Relaxed structures from a DFT study of C on Si's site near the interface of SiO2 on 4H-SiC(1-100)

They can include metastable forms and reference structures, such as a clean host or a free molecule. Learned potentials proposed many of the starting structures, and made any amorphous part.

A periodic cell (C81H4O69Si111, charge -2), relaxed in r2SCAN:
265
Lattice="12.3112 0 0 0 10.0772 0 -0.1149 0.7693 25.09" pbc="T T T"
Si 7.629 5.174 0.189
Si 4.532 5.291 0.181
C 7.766 7.079 0.196
C 1.492 7.192 0.235
C 4.605 7.204 0.159
H 3.033 10.04 0.17
Si 1.482 5.301 0.315
Si 10.753 5.153 0.354
C 10.747 7.045 0.374
Si 6.096 2.704 1.135
Si 3.029 2.794 1.129
C 6.078 4.589 1.051
C 9.155 4.552 1.125
Si 3.055 7.775 1.135
Si 6.164 7.785 1.054
Si 9.185 2.707 1.22
Si 12.296 2.659 1.156
C 12.303 4.546 1.173
C 3.036 4.688 1.185
Si 9.214 7.77 1.196
Si 12.283 7.77 1.188
C 3.041 9.643 1.194
C 12.234 9.649 1.188
C 6.166 9.668 1.154
C 9.191 9.665 1.171
Si 1.498 0.207 2.044
Si 4.59 0.216 2.024
C 1.527 2.099 2.026
C 4.553 2.115 2.001
Si 7.663 0.203 2.087
Si 10.722 0.198 2.094
C 7.633 2.099 2.058
C 10.742 2.093 2.062
C 6.145 7.132 2.848
Si 6.107 5.232 2.879
Si 9.178 5.226 2.916
C 9.203 7.123 2.942
C 12.283 7.116 2.941
C 3.048 7.153 2.917
Si 12.28 5.214 2.952
Si 3.041 5.264 2.953
Si 1.507 2.722 3.818
Si 4.567 2.725 3.801
Si 7.647 2.721 3.825
Si 10.735 2.719 3.832
C 1.506 4.611 3.838
C 4.581 4.616 3.802
C 7.642 4.609 3.793
C 10.721 4.606 3.809
Si 10.742 7.748 3.84
Si 1.508 7.762 3.833
Si 4.596 7.768 3.789
Si 7.658 7.751 3.814
C 7.662 9.639 3.836
C 10.729 9.637 3.845
C 1.494 9.65 3.816
C 4.589 9.656 3.799
Si 3.04 0.2 4.704
Si 6.117 0.203 4.71
Si 9.194 0.199 4.733
Si 12.272 0.201 4.724
C 3.038 2.096 4.691
C 6.109 2.097 4.681
C 9.192 2.096 4.706
C 12.272 2.098 4.699
Si 1.494 5.242 5.625
Si 4.577 5.243 5.591
Si 7.65 5.244 5.586
Si 10.725 5.243 5.599
C 1.5 7.138 5.605
C 4.585 7.141 5.569
C 7.654 7.136 5.582
C 10.734 7.134 5.603
Si 3.029 2.723 6.475
Si 6.113 2.724 6.46
Si 9.195 2.726 6.492
Si 12.261 2.727 6.483
C 3.04 4.614 6.49
C 6.116 4.611 6.451
C 9.192 4.615 6.476
C 12.251 4.616 6.488
Si 3.044 7.758 6.497
Si 6.119 7.763 6.481
Si 9.193 7.762 6.493
Si 12.267 7.761 6.511
C 3.033 9.648 6.473
C 12.265 9.649 6.488
C 6.119 9.65 6.472
C 9.196 9.651 6.492
C 1.478 2.099 7.34
C 4.579 2.095 7.311
C 7.652 2.1 7.346
C 10.732 2.11 7.383
Si 1.49 10.281 7.383
Si 4.575 10.278 7.361
Si 7.655 10.284 7.376
Si 10.733 10.287 7.395
Si 6.105 5.242 8.236
C 6.125 7.136 8.24
Si 3.037 5.236 8.303
Si 9.193 5.25 8.273
Si 12.248 5.246 8.292
C 3.042 7.135 8.272
C 9.191 7.143 8.259
C 12.255 7.139 8.283
Si 1.469 2.728 9.124
Si 4.569 2.733 9.077
Si 7.643 2.73 9.128
C 1.457 4.616 9.144
C 4.609 4.619 9.146
C 7.641 4.617 9.095
C 1.476 9.645 9.144
C 4.579 9.631 9.112
C 7.66 9.656 9.141
Si 10.734 2.738 9.187
C 10.708 4.629 9.212
Si 4.598 7.747 9.163
Si 1.494 7.759 9.177
Si 7.653 7.771 9.152
Si 10.713 7.773 9.184
C 10.73 9.662 9.157
C 3.03 2.047 9.864
C 6.091 2.093 9.948
C 9.177 2.103 10.018
Si 3.034 10.25 10.013
Si 6.1 10.286 10.001
C -0.043 2.125 10.084
Si -0.047 10.296 10.085
Si 9.2 10.297 10.05
Si 7.62 5.258 10.854
C 1.497 7.15 10.949
C 4.628 7.135 10.944
C 7.655 7.16 10.929
Si 1.524 5.244 10.975
Si 4.578 5.23 11.022
Si 10.712 5.288 11.039
C 10.692 7.178 10.979
Si 3.001 2.768 11.552
Si 6.025 2.705 11.709
C 3.037 4.569 11.65
Si 9.188 2.706 11.803
C 9.1 4.588 11.782
Si -0.046 7.811 11.816
Si 3.073 7.751 11.806
Si 6.134 7.827 11.825
C 3.043 9.616 11.771
C 6.104 9.702 11.765
C 9.2 9.719 11.839
C 12.254 9.663 11.844
Si -0.028 2.784 11.913
C 6.189 4.575 11.855
C 12.251 4.68 11.949
Si 9.16 7.844 11.855
C 1.58 2.109 12.583
C 4.471 2.143 12.552
C 7.573 2.134 12.622
C 10.716 2.105 12.717
Si 4.529 10.33 12.658
Si 7.617 10.348 12.664
Si 1.531 10.266 12.76
Si 10.77 10.305 12.797
O 8.664 4.957 13.162
O 3.268 7.1 13.287
O 12.153 7.139 13.308
Si 7.111 4.459 13.52
O 6.369 7.495 13.451
O 8.964 7.572 13.485
Si 0.077 5.559 13.625
H 10.662 2.515 13.735
O 2.037 2.663 13.875
O 7.285 2.846 13.883
Si 3.663 2.949 14.014
H 4.603 9.861 14.053
O 7.594 9.728 14.181
O 1.55 9.794 14.231
O 3.971 4.522 14.344
O 1.52 5.388 14.29
Si 3.045 5.869 14.308
Si 7.645 8.098 14.304
O 10.817 9.806 14.38
O 11.385 5.139 14.844
O 6.567 5.099 14.881
O 4.15 2.151 15.327
O 3.338 6.538 15.735
O 7.662 7.794 15.892
Si 11.214 9.456 15.907
O 0.244 8.529 16.229
Si 11.495 4.721 16.395
O 11.098 3.152 16.495
Si 6.34 4.92 16.473
O 9.979 8.653 16.603
C 1.458 8.641 16.732
Si 4.276 2.669 16.827
O 1.904 9.905 16.831
O 11.405 0.658 16.855
O 4.4 8.721 16.885
O 5.651 3.523 16.971
O 7.838 4.84 17.044
O 5.562 6.228 17.026
Si 4.171 7.083 16.954
O 0.662 4.887 17.076
O 3.133 3.747 17.234
Si 8.521 8.291 17.198
O 10.421 5.511 17.306
Si 11.745 2.059 17.487
Si 3.433 9.871 17.544
O 4.117 1.269 17.657
O 1.004 2.376 17.716
Si 1.658 3.859 17.846
Si 8.966 5.437 17.999
O 7.792 9.564 17.975
O 8.604 7.024 18.258
O 3.41 6.798 18.363
O 11.107 2.198 18.97
O 3.182 9.409 19.082
O 8.988 4.362 19.241
O 1.816 4.272 19.404
Si 8.058 10.165 19.489
Si 3.374 7.874 19.558
O 9.637 9.766 19.602
O 7.939 1.756 19.784
O 4.846 7.786 20.217
Si 8.613 3.213 20.347
O 11.73 8.121 20.333
O 2.127 7.523 20.511
O 7.07 9.296 20.501
Si 11.325 2.139 20.566
Si 10.716 9.345 20.724
Si 1.222 4.309 20.894
O 11.589 10.681 21.034
O 0.23 3.049 21.107
O 0.39 5.699 21.085
Si 0.637 7.304 21.073
Si 6.151 8.06 21.101
O 9.934 2.721 21.157
O 6.963 6.657 21.262
O 7.815 4.142 21.466
O 9.715 8.951 21.925
O 2.469 4.144 21.955
Si 7.83 5.621 22.171
O 9.269 6.408 22.36
O 0.625 7.896 22.569
O 5.543 8.343 22.574
Si 9.4 7.883 23.063
O 2.945 8.962 23.109
Si 2.755 4.517 23.498
Si 1.41 8.791 23.64
Si 4.482 8.932 23.618
O 7.328 5.459 23.718
O 0.771 10.307 23.68
O 4.958 10.506 23.733
O 4.103 5.431 23.758
O 7.642 0.908 23.854
O 10.493 0.876 23.883
O 1.465 5.43 23.904
O 8.023 8.243 23.893
H 10.701 5.504 24.035
O 10.671 8.131 24.045
Si 11.984 1.042 24.562
Si 6.166 1.128 24.553
Si 9.068 1.214 24.596
O 2.866 3.269 24.57
O 5.955 2.738 24.741
O -0.092 2.663 24.761
O 9.079 2.837 24.805

A periodic cell (C81H4O69Si111, charge -1, net moment 1 μB), relaxed in r2SCAN:
265
Lattice="12.3112 0 0 0 10.0772 0 -0.1149 0.7693 25.09" pbc="T T T"
C 4.608 7.203 0.148
Si 7.623 5.175 0.175
Si 4.533 5.29 0.178
C 7.762 7.081 0.192
C 1.492 7.189 0.231
H 3.034 10.041 0.17
Si 10.749 5.151 0.344
Si 1.482 5.298 0.308
C 10.743 7.043 0.363
C 6.078 4.588 1.049
Si 6.096 2.703 1.136
Si 3.03 2.792 1.128
C 9.151 4.551 1.118
Si 3.056 7.774 1.127
Si 6.163 7.784 1.05
Si 9.184 2.707 1.22
Si 12.296 2.658 1.153
C 12.3 4.545 1.166
C 3.036 4.687 1.182
Si 9.213 7.769 1.19
Si 12.282 7.769 1.179
C 3.042 9.642 1.193
C 12.234 9.647 1.188
C 6.166 9.667 1.155
C 9.191 9.664 1.173
Si 1.498 0.205 2.042
Si 4.591 0.215 2.023
C 1.527 2.098 2.027
C 4.553 2.114 2.003
Si 7.663 0.202 2.088
Si 10.722 0.197 2.093
C 7.633 2.098 2.061
C 10.742 2.092 2.064
C 6.144 7.13 2.848
Si 6.108 5.231 2.875
Si 9.176 5.225 2.91
Si 12.279 5.213 2.945
Si 3.041 5.263 2.948
C 9.202 7.122 2.94
C 12.282 7.114 2.936
C 3.049 7.152 2.913
Si 1.508 2.72 3.816
Si 4.566 2.724 3.8
Si 7.647 2.72 3.826
Si 10.736 2.717 3.83
C 1.506 4.61 3.837
C 4.581 4.615 3.802
C 7.642 4.608 3.794
C 10.721 4.605 3.807
Si 7.658 7.75 3.811
Si 10.742 7.746 3.834
Si 1.508 7.76 3.826
Si 4.596 7.766 3.785
C 1.494 9.648 3.818
C 7.662 9.638 3.841
C 10.73 9.635 3.848
C 4.589 9.654 3.801
Si 3.04 0.198 4.703
Si 6.117 0.202 4.71
Si 9.197 0.197 4.734
Si 12.273 0.199 4.723
C 3.038 2.095 4.695
C 6.108 2.095 4.685
C 9.194 2.095 4.71
C 12.273 2.097 4.703
Si 1.495 5.24 5.62
Si 4.578 5.241 5.587
Si 7.651 5.242 5.584
Si 10.727 5.241 5.595
C 1.501 7.136 5.604
C 4.586 7.139 5.57
C 7.656 7.134 5.585
C 10.735 7.132 5.604
Si 3.03 2.721 6.474
Si 6.112 2.722 6.459
Si 9.198 2.724 6.491
Si 12.264 2.725 6.483
C 3.04 4.612 6.492
C 6.115 4.609 6.454
C 9.194 4.613 6.479
C 12.253 4.614 6.491
Si 3.045 7.755 6.492
Si 6.119 7.761 6.478
Si 9.195 7.76 6.49
Si 12.269 7.758 6.506
C 3.033 9.645 6.479
C 6.118 9.648 6.478
C 9.2 9.649 6.5
C 12.267 9.647 6.494
C 1.479 2.097 7.35
C 4.578 2.093 7.319
C 7.652 2.099 7.347
C 10.736 2.108 7.392
Si 1.491 10.279 7.383
Si 4.574 10.275 7.362
Si 7.656 10.283 7.373
Si 10.738 10.286 7.398
Si 6.105 5.24 8.234
C 6.126 7.134 8.244
Si 3.039 5.232 8.299
Si 9.196 5.247 8.27
Si 12.251 5.242 8.289
C 3.043 7.132 8.274
C 9.195 7.142 8.264
C 12.258 7.136 8.286
Si 1.473 2.726 9.126
Si 4.571 2.73 9.079
Si 7.644 2.729 9.121
C 7.643 4.616 9.095
Si 7.656 7.769 9.149
C 4.578 9.626 9.124
C 7.661 9.654 9.142
Si 10.737 2.737 9.189
C 1.461 4.614 9.152
C 4.608 4.617 9.154
C 10.714 4.627 9.218
Si 4.6 7.74 9.161
Si 1.496 7.752 9.173
Si 10.718 7.769 9.182
C 1.477 9.64 9.158
C 10.739 9.659 9.175
C 3.029 2.043 9.883
C 6.094 2.09 9.95
C 9.178 2.103 10.016
Si 3.037 10.249 10.011
Si 6.105 10.284 9.999
Si 9.197 10.299 10.045
C -0.035 2.123 10.105
Si -0.042 10.296 10.093
Si 7.623 5.259 10.848
C 4.63 7.128 10.95
C 7.658 7.161 10.93
Si 1.528 5.237 10.976
Si 4.58 5.218 11.023
Si 10.716 5.283 11.038
C 1.501 7.146 10.953
C 10.699 7.177 10.985
Si 3.012 2.762 11.567
Si 6.036 2.707 11.704
C 3.035 4.559 11.674
Si 9.184 2.715 11.789
C 9.103 4.593 11.777
Si 3.08 7.727 11.803
Si -0.047 7.788 11.82
Si 6.14 7.819 11.828
C 3.044 9.608 11.798
C 6.107 9.698 11.767
C 9.197 9.72 11.833
Si -0.03 2.791 11.928
C 6.195 4.575 11.856
Si 9.162 7.842 11.854
C -0.047 9.657 11.9
C -0.05 4.681 11.962
C 1.584 2.093 12.643
C 4.483 2.144 12.557
C 7.579 2.134 12.623
C 10.709 2.124 12.706
Si 1.546 10.274 12.694
Si 4.558 10.335 12.662
Si 7.619 10.348 12.668
Si 10.728 10.334 12.791
O 8.675 4.96 13.158
O 3.258 7.11 13.301
O 12.176 7.138 13.324
Si 7.125 4.46 13.515
O 6.375 7.49 13.455
O 8.976 7.578 13.484
Si 0.089 5.551 13.642
H 10.638 2.52 13.729
O 2.069 2.607 13.934
O 7.294 2.847 13.88
Si 3.701 2.958 14.031
H 4.61 9.867 14.06
O 1.768 9.677 14.219
O 7.594 9.723 14.183
O 1.537 5.384 14.303
Si 3.056 5.877 14.329
Si 7.654 8.092 14.307
O 3.981 4.532 14.373
O 10.745 9.926 14.392
O 6.579 5.1 14.873
O 11.412 5.122 14.866
O 4.221 2.155 15.323
C 1.324 9.828 15.489
O 3.345 6.586 15.746
O 7.688 7.778 15.89
O 0.386 8.874 15.865
Si 11.163 9.492 15.898
Si 11.546 4.669 16.41
O 2.321 10.01 16.373
O 11.118 3.107 16.485
Si 6.427 4.88 16.467
O 10.054 8.522 16.565
Si 4.39 2.624 16.84
O 4.572 8.65 16.87
O 11.258 0.62 16.963
O 5.751 3.487 16.971
O 7.943 4.829 16.98
Si 4.262 7.035 16.958
O 0.736 4.787 17.054
O 5.607 6.145 17.06
Si 8.57 8.25 17.191
O 3.198 3.631 17.29
O 10.512 5.472 17.355
Si 3.583 9.859 17.372
Si 11.726 2.026 17.519
O 4.35 1.198 17.625
O 1.017 2.26 17.66
Si 1.696 3.733 17.847
O 7.866 9.543 17.945
Si 9.031 5.407 17.998
O 8.652 6.99 18.249
O 3.381 6.825 18.311
O 3.042 9.406 18.836
O 11.156 2.269 19.009
O 8.995 4.34 19.234
O 1.803 4.145 19.405
Si 3.338 7.947 19.475
Si 8.084 10.165 19.467
O 9.665 9.79 19.599
O 7.941 1.754 19.757
O 4.82 7.939 20.119
Si 8.598 3.207 20.349
O 11.729 8.138 20.336
O 2.123 7.618 20.465
O 7.089 9.294 20.465
Si 11.321 2.163 20.613
Si 10.724 9.364 20.736
Si 1.232 4.295 20.901
O 0.451 5.72 21.025
O 11.597 10.7 21.05
Si 0.652 7.329 21.055
Si 6.123 8.088 21.052
O 9.905 2.712 21.175
O 0.201 3.083 21.19
O 6.891 6.655 21.216
O 7.785 4.155 21.439
O 2.487 4.144 21.949
O 9.707 8.974 21.925
Si 7.783 5.64 22.139
O 9.218 6.436 22.315
O 5.508 8.351 22.523
O 0.64 7.882 22.564
Si 9.377 7.894 23.05
O 2.941 8.973 23.108
Si 2.762 4.512 23.498
Si 1.41 8.79 23.638
Si 4.481 8.934 23.605
O 7.306 5.478 23.697
O 0.763 10.301 23.677
O 4.966 10.503 23.729
O 4.107 5.429 23.757
O 7.643 0.91 23.853
O 10.493 0.874 23.884
O 1.468 5.422 23.899
O 8.005 8.254 23.887
H 10.687 5.505 24.023
O 10.655 8.12 24.031
Si 11.983 1.041 24.561
Si 6.168 1.128 24.553
Si 9.068 1.215 24.596
O 2.869 3.265 24.57
O 5.956 2.738 24.742
O -0.092 2.661 24.761
O 9.079 2.837 24.805

A periodic cell (C81H4O69Si111, charge +3, net moment 1 μB), relaxed in r2SCAN:
265
Lattice="12.3112 0 0 0 10.0772 0 -0.1149 0.7693 25.09" pbc="T T T"
C 7.815 7.044 0.146
C 4.636 7.19 0.143
Si 7.631 5.132 0.162
Si 4.539 5.273 0.158
C 1.499 7.186 0.235
H 3.051 10.037 0.168
Si 10.752 5.111 0.33
Si 1.493 5.293 0.301
C 10.743 7.01 0.329
C 6.087 4.579 1.047
Si 6.106 2.691 1.132
Si 3.038 2.787 1.111
C 9.162 4.537 1.126
Si 3.07 7.772 1.133
Si 6.165 7.789 1.078
Si -0.005 2.654 1.152
Si 9.193 2.69 1.224
C 0 4.545 1.168
C 3.047 4.682 1.179
Si 9.222 7.799 1.226
Si 12.301 7.784 1.191
C 3.058 9.637 1.192
C 12.244 9.649 1.186
C 6.187 9.659 1.153
C 9.209 9.663 1.172
Si 1.513 0.205 2.039
Si 4.603 0.212 2.021
C 1.54 2.096 2.027
C 4.563 2.107 2.001
Si 7.673 0.201 2.093
Si 10.74 0.2 2.099
C 7.643 2.09 2.068
C 10.755 2.089 2.071
Si 6.119 5.221 2.871
Si 9.188 5.214 2.91
Si 12.289 5.208 2.943
Si 3.055 5.257 2.942
C 3.065 7.146 2.917
C 6.163 7.122 2.855
C 9.215 7.115 2.939
C 12.288 7.11 2.936
Si 1.522 2.716 3.813
Si 4.58 2.718 3.795
Si 7.66 2.714 3.829
Si 10.75 2.712 3.834
C 1.519 4.606 3.839
C 4.595 4.609 3.804
C 7.653 4.603 3.8
C 10.735 4.601 3.815
Si 7.668 7.749 3.822
Si 10.759 7.747 3.844
Si 1.524 7.758 3.824
Si 4.608 7.764 3.789
C 1.51 9.644 3.819
C 4.607 9.65 3.804
C 7.679 9.632 3.847
C 10.745 9.631 3.853
Si -0.021 0.195 4.724
Si 3.057 0.195 4.7
Si 6.132 0.199 4.711
Si 9.212 0.193 4.737
C -0.021 2.091 4.711
C 3.053 2.091 4.7
C 6.121 2.091 4.693
C 9.208 2.089 4.719
Si 1.511 5.236 5.614
Si 4.595 5.237 5.582
Si 7.664 5.235 5.585
Si 10.741 5.234 5.596
C 1.517 7.13 5.607
C 4.605 7.134 5.575
C 7.674 7.127 5.592
C 10.751 7.125 5.611
Si -0.029 2.716 6.483
Si 3.048 2.716 6.471
Si 6.131 2.716 6.46
Si 9.213 2.716 6.491
C 3.058 4.607 6.498
C 6.127 4.603 6.47
C 9.208 4.604 6.487
C 12.271 4.605 6.501
Si -0.024 7.752 6.503
Si 3.064 7.753 6.485
Si 6.137 7.757 6.477
Si 9.212 7.754 6.492
C -0.024 9.639 6.5
C 3.055 9.642 6.483
C 6.139 9.644 6.486
C 9.217 9.641 6.507
C 4.595 2.09 7.332
C 1.501 2.089 7.363
C 7.67 2.091 7.362
C 10.754 2.095 7.4
Si 1.513 10.271 7.377
Si 4.596 10.272 7.36
Si 7.677 10.275 7.377
Si 10.755 10.272 7.396
Si 6.126 5.24 8.237
Si 3.058 5.237 8.282
Si 9.208 5.241 8.263
Si 12.267 5.238 8.281
C -0.032 7.127 8.293
C 3.066 7.13 8.279
C 6.147 7.131 8.252
C 9.213 7.131 8.271
Si 1.49 2.711 9.126
Si 4.6 2.721 9.077
Si 7.666 2.721 9.124
C 7.658 4.606 9.114
C 4.603 9.631 9.135
Si 10.76 2.72 9.179
C 1.491 4.598 9.156
C 4.613 4.61 9.178
C 10.723 4.609 9.222
Si 4.624 7.749 9.151
Si 1.518 7.754 9.163
Si 7.679 7.761 9.153
Si 10.735 7.754 9.179
C 1.509 9.64 9.161
C 7.686 9.648 9.157
C 10.761 9.643 9.179
C 3.058 2.059 9.913
C 6.114 2.085 9.972
C 9.199 2.09 10.037
Si 3.063 10.239 10.016
Si 6.135 10.276 10.009
C -0.015 2.101 10.115
Si -0.017 10.272 10.082
Si 9.229 10.274 10.055
Si 1.486 5.246 10.918
Si 7.637 5.254 10.853
C 7.683 7.146 10.942
Si 4.644 5.249 10.986
Si 10.728 5.256 11.019
C 1.522 7.136 10.953
C 4.665 7.141 10.953
C 10.714 7.148 10.994
Si 3.075 2.724 11.588
Si 6.061 2.7 11.709
Si 9.232 2.672 11.792
C 3.038 4.614 11.754
C 9.09 4.569 11.831
Si 3.107 7.719 11.807
Si -0.03 7.76 11.828
C 3.079 9.599 11.807
C 6.146 9.698 11.789
Si -0.052 2.75 11.913
C -0.046 4.644 11.936
C 6.201 4.57 11.885
Si 6.184 7.814 11.851
Si 9.184 7.816 11.876
C -0.021 9.635 11.873
C 9.235 9.695 11.853
C 4.517 2.107 12.605
C 7.584 2.129 12.67
C 10.722 2.072 12.746
C 1.623 2.178 12.667
Si 4.591 10.284 12.688
Si 7.674 10.314 12.701
Si 1.555 10.143 12.758
Si 10.786 10.268 12.813
O 8.701 4.921 13.184
O 3.281 6.963 13.28
O 12.206 7.096 13.327
Si 2.979 5.368 13.462
O 6.409 7.476 13.475
O 8.998 7.534 13.502
Si 7.12 4.487 13.552
Si 0.064 5.5 13.63
H 10.663 2.481 13.765
O 2.068 2.634 13.893
O 7.377 2.851 13.879
Si 3.758 2.81 14.112
H 4.637 9.839 14.092
O 1.554 5.265 14.207
O 7.646 9.699 14.21
O 3.997 4.424 14.329
Si 7.691 8.065 14.348
O 1.649 9.934 14.29
O 10.889 9.769 14.378
O 11.349 5.023 14.773
O 6.634 5.077 14.938
O 4.069 2.067 15.477
O 7.712 7.762 15.93
Si 11.257 9.386 15.899
O 2.441 7.742 15.955
O 0.358 8.431 15.997
C 1.595 8.684 16.246
Si 11.201 4.591 16.328
O 4.889 6.394 16.332
O 10.985 2.984 16.397
Si 5.971 5.15 16.417
O 10.064 8.567 16.584
O 11.581 0.531 16.855
Si 4.016 2.85 16.898
O 9.88 5.287 16.921
Si 3.873 7.498 16.868
O 1.936 9.727 16.936
O 5.34 3.758 16.96
O 2.824 3.931 17.036
O 4.435 9.033 16.993
O 0.266 4.904 17.173
Si 8.59 8.29 17.232
O 7.178 5.368 17.424
Si 11.687 1.99 17.466
O 0.922 2.408 17.689
Si 3.417 10.076 17.749
Si 1.42 3.949 17.834
O 3.841 1.543 17.866
O 7.839 9.582 17.919
Si 8.677 5.475 17.994
O 3.242 7.06 18.279
O 8.745 7.084 18.334
O 11.025 2.132 18.921
O 8.823 4.295 19.108
O 3.15 9.536 19.237
O 1.737 4.357 19.359
Si 8.048 10.157 19.463
Si 3.331 7.96 19.638
O 9.624 9.755 19.588
O 7.887 1.729 19.751
O 4.83 7.752 20.161
Si 8.536 3.192 20.295
O 11.723 8.137 20.333
O 7.043 9.265 20.431
Si 11.273 2.142 20.528
O 2.098 7.537 20.551
Si 10.7 9.354 20.717
Si 1.178 4.327 20.881
O 0.189 3.06 21.02
O 11.548 10.7 21.034
O 9.886 2.758 21.084
O 0.35 5.713 21.109
Si 0.596 7.312 21.11
Si 6.139 8.042 21.062
O 6.948 6.644 21.231
O 7.767 4.129 21.419
O 2.432 4.14 21.926
O 9.695 8.947 21.918
Si 7.796 5.59 22.138
O 9.243 6.38 22.336
O 5.536 8.342 22.529
O 0.575 7.909 22.604
Si 9.374 7.85 23.008
O 2.951 8.933 23.098
Si 2.749 4.504 23.471
Si 1.42 8.799 23.638
Si 4.494 8.927 23.595
O 4.101 5.418 23.74
O 7.316 5.436 23.695
O 0.794 10.315 23.686
O 4.969 10.494 23.732
O 7.657 0.887 23.851
O 10.508 0.866 23.879
O 1.468 5.428 23.893
O 8.026 8.236 23.907
H 10.7 5.474 24.007
O 10.596 8.14 24.065
Si 11.998 1.05 24.55
Si 6.18 1.12 24.539
Si 9.082 1.212 24.58
O 2.864 3.264 24.558
O 5.973 2.727 24.742
O -0.087 2.667 24.76
O 9.088 2.83 24.809
